{"formula": "orthorhombic InCr2B2", "sg": "Cmmm, orthorhombic", "xc": "AM05", "density of states within about 0.2 eV of the Fermi level [states/eV per atom]": 0.725}
{"formula": "hexagonal Au3Nb4", "sg": "P6/mmm, hexagonal", "case": "using the Nb4Cu3 cell parameters", "xc": "DFT-r2SCAN", "remark": "doubtful", "density of states within about 0.2 eV of the Fermi level [states/eV per atom]": 0.700}